First-principles data

| formula | symmetry | theory | remark | energy of mixing from WO2 and SiO2 in the I41/amd structure [meV/atom] |
|---|---|---|---|---|
| WSiO4 | I-4m2 | WC | doubtful: it includes the strain energy of another functional's geometry | 225.2 |
| orthorhombic WSi3O8 | C222 | DFT-PBEsol | doubtful: the cell and its end members may not have kept one structure | 235.8 |